r2SCAN+rVV10 gives single Sr atom on S-deficient freestanding monolayer 1T-TiS2, one S atom removed from the top surface (as adsorbed, incident from above) a Bader charge of Sr of 1.61 e, a shortest Sr-S distance of 3.25 Å and a shortest Sr-Ti distance of 3.43 Å.